First-principles data

* Sr3Au3Sn [C2/m]: r²SCAN resistivity–mean free path product along the worst axis 76.7 ×10⁻¹⁶ Ω m²